When orthorhombic Ru6TaTi5 [Immm] is calculated with DFT-r2SCAN, the ΔE_f is -0.78 eV/atom.
We ran DFT-r2SCAN on monoclinic Ru4Bi3CaO14 [C2] and found that its ΔE_f is -1.45 eV/atom.